First-principles data

PBEsol predicts that Li2BaCaSbAs (C2/m) (remark: doubtful: it relaxed to a cell whose proportions differ from the given one's by over 8%) has a K_0 of 39 GPa.

PET-MAD-S 1.6 (machine-learned potential) gives Ga₂AlN₂As (P3m1) a C44 of 57.22 GPa, a Hill-averaged Poisson ratio of 0.306, a H_V (empirical estimate) of 8.572 GPa, a polycrystalline longitudinal sound velocity of 6.205 km/s, a transverse elastic wave velocity in the polycrystal of 3.281 km/s and a Debye temperature from elastic constants of 451.6 K.

PET-MAD-S 1.6 (machine-learned potential) gives Mg2SSe (P-4m2) an average lattice thermal conductivity at 300 K of 21.64 W/m-K, a 300 K lattice thermal conductivity (LTC) transverse to the c axis of 23.44 W/m-K, a lattice thermal conductivity κ_L along c at 300 K of 18.04 W/m-K and a mean phonon thermal conductivity κ_ph at 300 K, excluding phonon-isotope scattering of 23.29 W/m-K.

HISS predicts that La₂Al₂Se (C2/m) has a mean atomic volume of 26.7 Å3/atom.

r2SCAN predicts that PdSn (Pnma) has a formation energy of -0.51 eV per atom.

PBEsol predicts that TiIrGe (P6̄m2) has a mean density of states in a window of roughly ±0.2 eV centred on E_F of 0.651 states/eV per atom and a mean Fermi velocity ⟨v_F⟩ of 4.318 10⁵ m/s.

PBEsol predicts that Mg₂CdZnO₄ (P4̄2m) (remark: without LO-TO splitting) has a highest-frequency Γ mode without LO–TO splitting of 519 cm^-1.

HISS gives MoMnAl (I4mm) a K_0 of 213 GPa.

PET-OMat-S (machine-learned potential) gives ZnGeAs₂ (Pna2₁) a formation energy of -0.15 eV per atom. In the lab, ZnGeAs2 (I-42d) shows a formation enthalpy of -73.2 kJ/mol.

r2SCAN gives ZnCd3Te4 (Amm2) a mean bond length at the Cd site for 4-fold coordination of 2.834 Å.

HSE06+D3(BJ) predicts that InGaS₂Se (Cmc2₁) has a mean atomic volume of 22.4 Å3/atom.

LDA predicts that InAsO₂ (R3̄m) has a mean density of states in a window of roughly ±0.2 eV centred on E_F of 0.149 states/eV per atom.